Simulation summary

DD-RSH-CAM gives orthorhombic Cs₂AuAs in Cmcm (+1.5% isotropic strain within the (001) plane) a calculated band gap Eg of 1.83 eV.
rVV10 gives trigonal Mo₃SSe₂Te₃ in P3m1 a mean density of states in a window of roughly ±0.2 eV centred on EF of 0.433 states/eV per atom.
EAM (force field) gives tetragonal CoAg₅ in P4/mmm a volume per atom of 16.2 Å³/atom.
DFT (PBEsol) predicts that cubic Ag₃SeO₄F in P4̄3m has a volume per atom of 14.4 Å³/atom.